r2SCAN run on Zr2Fe3Si (P63/mmc) finished: net magnetic moment μ = 0.74 μB per atom